Formula, Symmetry, Case, Method, Remark, Result
Cd2Zn2TeSe3, R3m, -, GGA-PBEsol, -, direction-averaged hole mass mh (harmonic mean) 0.171 m_0
rhombohedral boron nitride, -, "2D sheet, 3-layer slab", DFT-LDA, -, direction-averaged hole mass mh (harmonic mean) 1.108 m_0
InAl2YN4, P2/m, -, r²SCAN, -, direction-averaged hole mass mh (harmonic mean) 0.594 m_0
In6Se5S, Cm, "2D sheet, 2-layer slab", vdW-DF-cx, -, direction-averaged hole mass mh (harmonic mean) 3.374 m_0
Zn3MgCd2O6, P1, -, r²SCAN, -, direction-averaged hole mass mh (harmonic mean) 0.603 m_0; formation energy referenced to the R3 phases of CdZn2O3 and CdMg2O3 -0.821 meV per atom
zinc aluminum selenide (ZnAl2Se4), C2, -, mBJ, doubtful, direction-averaged hole mass mh (harmonic mean) 0.664 m_0
Bi3Fe4V4Sb, P-43m, -, GGA-PBEsol, doubtful: the gap is so narrow that the bands may be inverted, direction-averaged hole mass mh (harmonic mean) 1.026 m_0
MgZnCl4, P2/m, -, LDA (VWN), -, direction-averaged hole mass mh (harmonic mean) 1.340 m_0
MoWS2Se2, Cm, -, GGA-PBEsol, -, direction-averaged hole mass mh (harmonic mean) 0.778 m_0
InAl3B2P2As4, C2, -, PBE+D3(BJ), -, direction-averaged hole mass mh (harmonic mean) 0.264 m_0
HfSiC2, R3m, -, GGA-PBE, doubtful, direction-averaged hole mass mh (harmonic mean) 1.255 m_0
Mo4SSe7, Cm, "sheet, 1 layer", GGA-PBEsol, -, direction-averaged hole mass mh (harmonic mean) 0.607 m_0